{"formula": "bilayer of H-MoSeTe (Te-Mo-Se from the bottom) on H-MoSeTe (Se-Mo-Te from the bottom) in AbA CbC stacking", "case": "stacking listed bottom to top, anions in uppercase", "xc": "optB86b-vdW", "remark": "not checked against measurements; sensitive to the choice of valence shells", "relative energy with respect to AbA BaB stacking [meV per unit cell]": 48.89, "interlayer distance between facing atomic planes [angstrom]": 3.745}